{"compound": "O1 Ti1", "space_group": "P-62m, no. 189", "method": "r2SCAN", "remark": "doubtful", "density of states within about 0.2 eV of the Fermi level [states/eV per atom]": 0.101}
{"compound": "K1 Ni2 Se2", "space_group": "I4/mmm, no. 139", "system": "(100) face, film 7.7 angstroms in thickness", "method": "PBEsol", "density of states within about 0.2 eV of the Fermi level [states/eV per atom]": 1.037}
{"compound": "MoP2", "space_group": "Cmc21", "system": "(010) surface, 16.8 Å film", "method": "WC", "density of states within about 0.2 eV of the Fermi level [states/eV per atom]": 0.243}
{"compound": "hcp Pd", "space_group": "P63/mmc", "method": "LDA", "density of states within about 0.2 eV of the Fermi level [states/eV per atom]": 2.303, "mean Fermi velocity [10⁵ m/s]": 2.525}
{"compound": "Ba1 Cu1 F1 Sb1", "space_group": "P4/nmm, no. 129", "method": "PBEsol+D3(BJ)", "density of states within about 0.2 eV of the Fermi level [states/eV per atom]": 0.359}
{"compound": "Al1 Co2 V1", "space_group": "Fm-3m, no. 225", "system": "(110) face, film 4.0 angstroms in thickness", "method": "PBEsol", "density of states within about 0.2 eV of the Fermi level [states/eV per atom]": 1.232, "largest spin moment on one atom [μB]": 0.000}
{"compound": "B2 HfCo", "space_group": "Pm-3m, no. 221", "system": "(110) face, film 13.4 angstroms in thickness", "method": "PBE", "density of states within about 0.2 eV of the Fermi level [states/eV per atom]": 0.707, "spin polarisation near the Fermi level [%]": 14.87, "largest spin moment on one atom [μB]": 0.901}
{"compound": "As1 Nb1 P1 Ta1", "space_group": "Imm2, no. 44", "system": "(010) face, film 6.8 angstroms in thickness", "method": "PBEsol", "density of states within about 0.2 eV of the Fermi level [states/eV per atom]": 0.622}
{"compound": "CsCl-type MgPd", "system": "(110) face, film 4.5 angstroms in thickness", "method": "LDA (VWN)", "density of states within about 0.2 eV of the Fermi level [states/eV per atom]": 0.352}
{"compound": "Mo1 Ru1", "space_group": "P-6m2, no. 187", "method": "optB88-vdW", "density of states within about 0.2 eV of the Fermi level [states/eV per atom]": 0.898, "mean Fermi velocity [10⁵ m/s]": 5.223}
{"compound": "Au3 Pt1", "space_group": "C2/m, no. 12", "method": "PBEsol", "density of states within about 0.2 eV of the Fermi level [states/eV per atom]": 0.403, "mean Fermi velocity [10⁵ m/s]": 7.529}
{"compound": "Al2 In1", "space_group": "P-3m1, no. 164", "system": "(10-10) face, film 13.3 angstroms in thickness", "method": "PBE+D3(BJ)", "density of states within about 0.2 eV of the Fermi level [states/eV per atom]": 0.445}
{"compound": "VCo2Sn", "space_group": "Fm-3m", "system": "(110) surface, 8.4 Å film", "method": "LDA", "density of states within about 0.2 eV of the Fermi level [states/eV per atom]": 1.081, "spin polarisation near the Fermi level [%]": -0.43, "largest spin moment on one atom [μB]": 0.652}
{"compound": "Pt1 Ru2", "space_group": "Immm, no. 71", "system": "(010) face, film 3.8 angstroms in thickness", "method": "BLYP", "density of states within about 0.2 eV of the Fermi level [states/eV per atom]": 1.818}
{"compound": "Ag3 Pd1", "space_group": "P-6m2, no. 187", "system": "(11-20) face, film 5.6 angstroms in thickness", "method": "PBE", "remark": "doubtful", "density of states within about 0.2 eV of the Fermi level [states/eV per atom]": 0.396}
{"compound": "Fe1 Ni2 Pd2 Pt1", "space_group": "C2, no. 5", "system": "(100) face, film 6.5 angstroms in thickness", "method": "PBEsol", "density of states within about 0.2 eV of the Fermi level [states/eV per atom]": 1.171, "spin polarisation near the Fermi level [%]": -64.87, "largest spin moment on one atom [μB]": 3.121}
{"compound": "In3 La1", "space_group": "Pm-3m, no. 221", "method": "vdW-DF-C09", "density of states within about 0.2 eV of the Fermi level [states/eV per atom]": 0.550}
{"compound": "face-centered cubic Ir", "system": "(110) face, film 8.2 angstroms in thickness", "method": "PBE", "density of states within about 0.2 eV of the Fermi level [states/eV per atom]": 1.263}
{"compound": "epsilon-Ag3Sn", "space_group": "Pmmn, no. 59", "method": "LDA", "density of states within about 0.2 eV of the Fermi level [states/eV per atom]": 0.255}
{"compound": "As1 Cu1 Si1 Zr1", "space_group": "P4/nmm, no. 129", "method": "WC", "density of states within about 0.2 eV of the Fermi level [states/eV per atom]": 0.194}
{"compound": "Ag2 Ni5", "space_group": "C2/m, no. 12", "method": "PBE", "density of states within about 0.2 eV of the Fermi level [states/eV per atom]": 1.416, "spin polarisation near the Fermi level [%]": -73.53, "largest spin moment on one atom [μB]": 0.570}
{"compound": "Al1 Fe1", "space_group": "Pm-3m, no. 221", "system": "(110) face, film 6.1 angstroms in thickness", "method": "optB86b-vdW", "density of states within about 0.2 eV of the Fermi level [states/eV per atom]": 1.309, "spin polarisation near the Fermi level [%]": -69.82, "largest spin moment on one atom [μB]": 1.822}
{"compound": "C3 N3 Nb4 V2", "space_group": "C2/m, no. 12", "system": "(100) face, film 13.7 angstroms in thickness", "method": "PBE", "density of states within about 0.2 eV of the Fermi level [states/eV per atom]": 0.509}
{"compound": "MgCuAl2", "system": "(001) film, about 11 Å thick", "method": "PBEsol", "remark": "doubtful", "density of states within about 0.2 eV of the Fermi level [states/eV per atom]": 0.463}
{"compound": "FeSi-type RhGe", "system": "(001) face, film 4.8 angstroms in thickness", "method": "PBE", "remark": "doubtful", "density of states within about 0.2 eV of the Fermi level [states/eV per atom]": 0.323}
{"compound": "Ta2NbN3", "system": "(10-10) film, about 14 Å thick (on the ordered crystal's own axes), with P for the outermost N", "method": "RPBE", "density of states within about 0.2 eV of the Fermi level [states/eV per atom]": 0.344}
{"compound": "C1 Hf1 N1 Zr1", "space_group": "R3m, no. 160", "method": "PBE", "density of states within about 0.2 eV of the Fermi level [states/eV per atom]": 0.238, "mean Fermi velocity [10⁵ m/s]": 8.643}
{"compound": "Hf1 Si1 Ta1", "space_group": "Ima2, no. 46", "system": "(010) face, film 6.3 angstroms in thickness", "method": "r2SCAN", "density of states within about 0.2 eV of the Fermi level [states/eV per atom]": 0.878}
{"compound": "Ge1 Ir1 Pt1 Si1", "space_group": "P2_1/m, no. 11", "method": "LDA", "density of states within about 0.2 eV of the Fermi level [states/eV per atom]": 0.154}
{"compound": "Ni2 S1 Se1", "space_group": "P-6m2, no. 187", "method": "LDA", "density of states within about 0.2 eV of the Fermi level [states/eV per atom]": 0.664, "mean Fermi velocity [10⁵ m/s]": 3.607}
{"compound": "NbMnP", "space_group": "Pnma", "system": "(010) surface, 7.1 Å film", "method": "r2SCAN", "density of states within about 0.2 eV of the Fermi level [states/eV per atom]": 0.719, "spin polarisation near the Fermi level [%]": -8.09, "largest spin moment on one atom [μB]": 3.498}
{"compound": "Ni7 Ru1 Si4", "space_group": "C2/m, no. 12", "system": "(100) face, film 10.1 angstroms in thickness", "method": "PBEsol", "density of states within about 0.2 eV of the Fermi level [states/eV per atom]": 0.614}